crystal  symmetry  theory  result
AgCd2GaSe4  I-42m  r2SCAN+rVV10  mean on site force constant (Ag) 48 N/m; mean on site force constant (Cd) 90 N/m; mean on site force constant (Ga) 154 N/m; mean on site force constant (Se) 128 N/m
PtSnS4  P2/m  r2SCAN+rVV10  mean on site force constant (Pt) 350 N/m; mean on site force constant (Sn) 196 N/m; mean on site force constant (S) 155 N/m